When the (1 0 0) surface plane of lanthanum platinum germanide (LaPt2Ge) (Pnma) (thickness t = 7.6 Å) is calculated with HSE06 (remark: doubtful: it includes the strain energy of another functional's geometry), the γ_surf is 1.42 J/m². We ran LDA on the (1 0 0) surface plane of gold tin antimonide (AuSnSb2) (Cmmm) (thickness t = 5.9 Å) (remark: doubtful) and found that its DOS within ~0.2 eV of EF is 0.474 states/eV per atom.